Computed values

r2SCAN + transition-state theory predicts that O-site vacancy in a low-density amorphous InGaZnO4 model (5.24 g/cm³) (mean over samples) (remark: a learned potential made the glass; not checked against measurements) has a log D (base 10, D in cm²/s) at 100 °C with EF pinned at the CBM and trapping in the 0 charge state of -22.3, a log D (base 10, D in cm²/s) at 200 °C with EF pinned at the CBM and trapping in the 0 charge state of -17.8, a log D (base 10, D in cm²/s) at 300 °C with EF pinned at the CBM and trapping in the 0 charge state of -14.9 and a log D (base 10, D in cm²/s) at 400 °C with EF pinned at the CBM and trapping in the 0 charge state of -12.9.